DFT-PBEsol predicts that the (1 0 0) ScGeSe surface (P4/nmm) (film 7.3 angstroms in thickness) has an E_vac − E_VBM of 4.99 eV. B3PW91 predicts that a neutral Te interstitial in CsLaTe2 (P63/mmc) (32-atom cell) has a calculated widest band gap in the vicinity of the Fermi level of 2.443 eV and a calculated occupied-unoccupied gap of 2.443 eV. DFT-r2SCAN gives α-AgGaO2 (R-3m) a C44 of 13.50 GPa and a Poisson's ratio (Voigt–Reuss–Hill average) of 0.362. DFT-PBEsol gives a neutral As vacancy defect (4-fold site) in Cd2Mg2KAs3 (R-3m) (supercell size: 32 atoms, reference: pure elements) a formation energy of 2.05 eV. vdW-DF-cx gives Ni2RhSc4 (R-3m) an average DOS within approximately ±0.2 eV of the Fermi level of 0.624 states/eV per atom. DFT-PBEsol gives substitutional Mo on the W site in Rh3W (P6_3/mmc) (on 1 of 6 sublattice sites) an average DOS within approximately ±0.4 eV of the Fermi level of 0.716 states/eV per atom. DFT-PBEsol gives In4Pd5Zr (P4/mmm) a bulk modulus of 132 GPa. DFT-HSE06 predicts that Cd substituting for Cu (site 2 of 4) in Cu3In2GaSe6 (C2) (1 in 6) (remark: doubtful: it includes the strain energy of another functional's geometry) has an energy of substitution of 0.78 eV. DFT-PBEsol predicts that the (110) surface of Ga2SnTe (I-42d) (8.7 Å film) has a conduction band minimum below the vacuum level of 4.02 eV. DFT-PBEsol predicts that VTa3NbC5 (R3m) has a C33 of 564.9 GPa, a C44 of 262.2 GPa and a Poisson's ratio (Voigt–Reuss–Hill average) of 0.225. r²SCAN+rVV10 gives substitutional Pb on the In site (site 3 of 3) in GaIn3Se4 (Cm) (on 1 of 12 sublattice sites) (remark: doubtful) a net spin magnetisation per cell of 0.111 μ_B and a maximum site-projected spin moment of 0.014 μ_B. DFT-PBEsol predicts that BaScTe3 (C2/m) has a volume per atom of 35.2 Å3/atom. DFT-r2SCAN predicts that a neutral K vacancy defect (8-fold site) in K2As3 (Fmmm) (supercell size: 30 atoms, chemical potential limit: K-rich) has a formation energy of 2.02 eV. DFT-r2SCAN gives Al4Nb2La (I4/mmm) an average DOS within approximately ±0.4 eV of the Fermi level of 0.680 states/eV per atom. TASK gives substitutional In on the Tb site in TbBa2SbO6 (Fm-3m) (on 1 of 4 sublattice sites) a net spin magnetisation per cell of 18 μ_B and a maximum site-projected spin moment of 5.825 μ_B. HISS predicts that LiPF6 (lithium hexafluorophosphate) (Fm-3m) has a calculated lowest direct band-gap energy E_dir of 11.70 eV. DFT-HSE06 gives Pt4Co3Fe2 (C2/m) an E_form of -0.49 eV/atom. DFT-HSE06 predicts that the (0 0 1) SnTi2 surface (Cmcm) (film 4.4 angstroms in thickness) has a calculated E_gap of 0.00 eV. PET-OMAD-S (machine-learned potential) gives Sc3RuPt2 (P-3m1) (remark: doubtful: the cell is unstable against strain in DFT) a Hill shear modulus of 21.95 GPa, an E_Hill of 62.63 GPa, a C11 of 209.3 GPa, a C12 of 123.6 GPa, a C13 of 96.93 GPa and a C33 of 231.5 GPa. DFT (LDA) gives the (1 0 1) Cu2Ti3 surface (I4/mmm) (film 12.0 angstroms in thickness) (remark: doubtful: it includes the strain energy of another functional's geometry) a surface formation energy of 2.48 J/m². optB88-vdW gives the (1 0 0) Hg3SnS4 surface (I-42m) (film 12.0 angstroms in thickness) an E_vac − E_VBM of 4.80 eV. DFT-PBEsol predicts that a film, in (100) orientation, of AgTiZr (roughly 9 angstroms thick) has an a-axis length of 3.090 Å, a length of lattice vector b of 11.66 Å, a mean nearest-neighbour (NN) spacing of 2.797 Å and a vertical distance between the top and bottom atoms of 7.954 Å. DFT-PBEsol gives neutral H at an interstitial site in V2UO6 (P-31m) (supercell size: 27 atoms, reference: pure elements) a formation energy of 0.14 eV. DFT-HSE06 gives Rh3CoTe4Br4 (R3m) a reciprocal of the direction-averaged inverse hole effective mass of 1.004 mₑ. DFT-r2SCAN gives SrBa3O8 (Immm) a volume per atom of 16.0 Å3/atom. DFT-PBEsol predicts that Fe2Ge8As3P5 (P1) (remark: doubtful) has an imaginary refractive index (589 nm) of 1.881. DFT-r2SCAN gives Zr2Se (P6_3/mmc) a calculated E_gap of 0.00 eV. AM05 predicts that the (1 1 0) AlRuCrHf surface (F-43m) (film 6.6 angstroms in thickness) (remark: doubtful: it includes the strain energy of another functional's geometry) has a surface formation energy of 2.55 J/m². DFT-r2SCAN predicts that the (1 0 0) Sn2Nb surface (I4/mcm) (film 10.3 angstroms in thickness) has a surface formation energy of 1.64 J/m². PBEsol+DMFT predicts that substitutional Sc on the Hf site in Fe5Hf (F-43m) (on 1 of 4 sublattice sites) has a largest long-lived d-shell local moment in the paramagnetic state of 2.344 μ_B and a maximum equal-time d-shell moment of 2.661 μ_B. DFT-PBEsol predicts that substitutional Hf on the Ir site in Ir3Ca5O12 (P-62m) (on 1 of 6 sublattice sites) (remark: doubtful: two programs disagree under PBEsol) has an energy of substitution of -7.40 eV. DFT-PBEsol gives Ge2Si (Cmc21) a volume per atom of 21.9 Å3/atom.